DFT results

PBEsol predicts that Mo at the Ta position (Mo_Ta) in hexagonal ordered Ta0.2Nb0.8N in P-6m2 (1 of 4 replaced) has a density of states within about 0.4 eV of the Fermi level of 0.104 states/eV per atom.